Simulation summary

We ran transition-state theory on HSE06-D3(BJ)//r²SCAN+rVV10 on trichloro(propyl)silane adsorbed on methyl-terminated amorphous SiO₂ with residual OH (2.8 Si-CH₃ and 1.4 OH per nm²), a model of SiOCH (1.45 nm² supercell, gas pressure 10 Pa) (remark: not checked against measurements; one patch of a glass that a learned potential made; the slab may have a lower form) and found that its log10 θ_eq of the intact molecule at 250 °C, neglecting reactions is -6.5.